crystal & functional & relative contribution of the most intense infrared peak in the range 770–1250 cm⁻¹ to the total intensity of the whole spectrum [%] & I$_{IR}$ of the most intense line in the range 770–1250 cm⁻¹ [km/mol per formula unit] & volume-normalised total infrared band strength in the range 770–1250 cm⁻¹ [km/mol per Å³] \\
\hline
β-NaFeO2-type MgSiN$_2$ & r²SCAN & 13 & 567 & 39.64 \\